DFT results

Y3GaSc6N10 in Pm was studied in AM05 (remark: doubtful: the gap is so narrow that the bands may be inverted), where its me* equals 0.25 m_0.